[HSE06 (partly with r2SCAN force constants) + T-matrix and Boltzmann transport] wurtzite AlN (P63mc), Ce on Al's site, neutral, 1 unpaired electron, averaged over directions (remark: the same calculation in r2SCAN missed its lab check; leaves out scattering by the defect's spin or reorientation): 300 K lattice thermal conductivity at a defect density of 1E17 cm-3 = 336 W m⁻¹ K⁻¹, k_L (300 K, defect conc. 1e18 cm⁻³) = 314 W m⁻¹ K⁻¹, κ_L at room temperature with 1 × 10¹⁹ defects/cm³ = 241 W m⁻¹ K⁻¹, 300 K lattice thermal conductivity at a defect density of 1E20 cm-3 = 108 W m⁻¹ K⁻¹, κ_lat(300 K) at a defect concentration of 1×10²¹ cm⁻³ = 28.5 W m⁻¹ K⁻¹
[PBEsol (partly with r2SCAN force constants) + T-matrix and Boltzmann transport] 3C-silicon carbide (F-43m), C-site Cu, neutral defect with 3 unpaired electrons (remark: the same calculation in r2SCAN missed its lab check; leaves out scattering by the defect's spin or reorientation; may not be converged in the phonon mesh; rough, as it's largely extrapolated to long waves; from a small supercell, whose images affect the defect strongly): κ_lat(300 K) at a defect concentration of 1×10²¹ cm⁻³ = 67.3 W m⁻¹ K⁻¹
[PBEsol (partly with r2SCAN force constants) + T-matrix and Boltzmann transport] beta-gallium oxide (C2/m), Ga-site Ir, octahedral Ga site, neutral charge state, defect concentration 1 × 10²⁰ cm⁻³, lattice parameters b < c < a (remark: the same calculation in r2SCAN missed its lab check): κ_ph (∥ a, 300 K) = 11.6 W m⁻¹ K⁻¹, κ_L along b at room temperature = 19.2 W m⁻¹ K⁻¹, lattice contribution to the thermal conductivity normal to both the a and b axes at room temperature = 15.2 W m⁻¹ K⁻¹
[r2SCAN + T-matrix and Boltzmann transport] cubic diamond (carbon), substitutional Co, net charge: -2, unpaired electrons: 3, free-carrier scattering omitted (remark: this method missed its lab check on dopants that give free carriers; leaves out scattering by the defect's spin or reorientation; rough, as it's largely extrapolated to long waves): κ_lat(300 K) at a defect concentration of 1×10²¹ cm⁻³ = 179 W m⁻¹ K⁻¹
[PBEsol (partly with r2SCAN force constants) + T-matrix and Boltzmann transport] indium nitride (InN), In-site Zr, defects of charge +1 at 1×10²⁰ cm⁻³, no scattering by free electrons or holes, mean over crystal directions (remark: the same calculation in r2SCAN missed its lab check on dopants that give free carriers; the defect's scattering is probably a little low; the host's gap nearly or wholly closes in this functional): lattice thermal conductivity at room temperature with defect scattering from force-constant changes only = 87.9 W m⁻¹ K⁻¹
[r2SCAN + T-matrix and Boltzmann transport] corundum (alumina), Al-site vanadium, defects of charge +2 at 1×10²⁰ cm⁻³, no scattering by free electrons or holes, mean over crystal directions (remark: this method missed its lab check on dopants that give free carriers; the defect's scattering is probably a little low): k_L (T = 300 K, boundary scattering length 20 nm) = 11.1 W m⁻¹ K⁻¹, k_L (T = 300 K, boundary scattering length 100 nm) = 18.0 W m⁻¹ K⁻¹, k_L (T = 300 K, boundary scattering length 1000 nm) = 26.8 W m⁻¹ K⁻¹